Computed values

HSE06 gives AuCd2GaO4 [Aem2, No. 39] a calculated bandgap of 0.00 eV.

PBEsol gives the (110) Hf4CoAg surface [P4/mmm, No. 123] (4.5 Å film) a calculated bandgap of 0.00 eV.